scalar-relativistic LDA predicts that an isolated Si⁰–Hg⁰ atom pair (lowest electronic state found, head-on collision, vs. center-of-mass energy) (remark: not checked against measurements) has a distance of closest approach (at 1 eV) of 1.894 Å, a distance of closest approach (at 3 eV) of 1.772 Å, a distance of closest approach (at 10 eV) of 1.564 Å, a distance of closest approach (at 30 eV) of 1.327 Å, a distance of closest approach (at 100 eV) of 1.058 Å and a distance of closest approach (at 300 eV) of 0.824 Å.
DFT (r2SCAN) gives an O atom (bonded to 1 Ga and 3 Zn; 3.53 Å from the defect) at interstitial H (charge -1; as a hydroxyl; nearest metals Zn at 2.2 Å, Ga at 2.3 Å, Zn at 2.5 Å, Zn at 2.6 Å and Zn at 2.7 Å) in amorphous Ga-Zn oxide (Ga:Zn = 1:5) (remark: such values missed their lab check; a learned potential made the glass; metals trap two of the electrons, and in HSE06 such forms are almost never as stable as charge +1; includes a lasting rearrangement of the glass) a quadrupole coupling C_Q of ¹⁷O of -2.88 MHz and a field-gradient asymmetry η of 0.60.
harmonic transition-state theory on RPBE//rev-vdW-DF2 gives the elementary step cyclo[CH(SiH2)CHCHCHCH]* → c-C5H5* + SiH2* on the silicon-terminated tetragonal MoSi2(112) surface (remark: the surface itself rearranges; no saddle, as the path falls straight to the products) a log10 of the forward rate constant in s⁻¹ (200 °C) of 8.5, a log10 of the forward rate constant in s⁻¹ (300 °C) of 9.7, a log10 of the forward rate constant in s⁻¹ (400 °C) of 10.6 and a log10 of the backward rate constant in s⁻¹ (300 °C, per site at unit coverages) of 9.0.
r2SCAN-D4//ωB97X-D3(BJ) predicts that the GaH3 + PH3 dissociation channel of the isolated GaH3(PH3) molecule (remark: not checked against measurements) has a bond dissociation energy at 0 K of 0.57 eV.
harmonic transition-state theory on rev-vdW-DF2 predicts that splitting of chemisorbed AlH(CH3)2Cl into adsorbed AlH(CH3)2 and a chlorine adatom on Al-terminated RuAl(100) (remark: this method missed its lab check on barriers) has a log10 of the forward rate constant in s⁻¹ (200 °C) of 11.4, a log10 of the forward rate constant in s⁻¹ (300 °C) of 11.6, a log10 of the forward rate constant in s⁻¹ (400 °C) of 11.8 and a log10 of the backward rate constant in s⁻¹ (300 °C, per site at unit coverages) of 11.3.
DFT (r2SCAN) gives scandium-doped wurtzite AlN (16.7% of cation sites) (+1% biaxially strained (0001) film, disorder represented by a single Al40Sc8N48 SQS, concerted polarization flip through the flat-layered hexagonal structure) a spontaneous polarization (half the charge switched along c) of 118.0 μC/cm².
r2SCAN+rVV10 gives a free-standing (100) film of 4 cation layers cut from body-centred tetragonal (P42/mnm) ZnO (pristine surface, indexed using lattice parameters 5.5, 5.5 and 3.3 Å) (remark: not checked against measurements) a mean bond length of O bound to 3 cations (at the surface) of 1.88 Å, a mean Bader charge of O bound to 3 cations (at the surface) of -1.23 e, a mean bond length of O bound to 4 cations (at the surface) of 1.97 Å and a mean Bader charge of O bound to 4 cations (at the surface) of -1.26 e.
PBEsol on rescaled r2SCAN geometries gives cleavage on the (100) plane of CoSi2 [Fm-3m] (fluorite-type structure, with a stepped cut in a cell of 5.31 × 5.31 Å) (remark: not checked against measurements; may be of another magnetic state) a relaxed work of separation (both faces together, for the lowest structure found in r2SCAN) of 5.12 J/m².
ωB97M-V/SMD//B3LYP-D4 predicts that the aqueous reaction H2O + Mo(O)2(OH)(OMo(O)2(OH)) → Mo(O)2(OH)2 + Mo(O)2(OH)2 (undissociated molecules at 1 mol/L in pure water, no explicit solvent) (remark: checked against only a few measurements) has a Gibbs energy of reaction at 25 °C of 1.7 kJ/mol and an electronic energy of reaction of 19.5 kJ/mol.
scalar-relativistic Hartree-Fock predicts that an isolated pair of neutral Ar and Ta atoms (lowest electronic state found, spin-unrestricted) (remark: unlike r2SCAN's) has a net number of unpaired spins (0.4 Å apart) of 3, a net number of unpaired spins (0.45 Å apart) of 3, a net number of unpaired spins (0.5 Å apart) of 3, a net number of unpaired spins (0.9 Å apart) of 3, a net number of unpaired spins (1 Å apart) of 3 and a net number of unpaired spins (1.1 Å apart) of 5.
optB88-vdW//rev-vdW-DF2 predicts that Ir(CO)3(ads) → Ir(CO)2(ads) + CO(ads) on IrSi(011) with Si termination, axes b < a < c (remark: the same calculation in rev-vdW-DF2 missed its lab check) has an activation barrier from the adsorbed reactant of 0.45 eV.
HSE06 on r2SCAN+rVV10 geometries predicts that a free-standing Hf0.5Zr0.5O2 slab (parent phase: non-polar orthorhombic Pbcn, orientation: (010), cation layers: 2) (pristine surface, alternating planes of hafnium and zirconium, indexed using lattice parameters 4.9, 5.7 and 5.2 Å) (remark: this method missed its lab check; it may have no barrier to the lower form; only metastable; the k-mesh can miss a band edge) has an ionisation energy (from the bulk band edge, face with the higher vacuum level) of 6.44 eV and an ionisation energy (from the bulk band edge, face with the lower vacuum level) of 6.12 eV.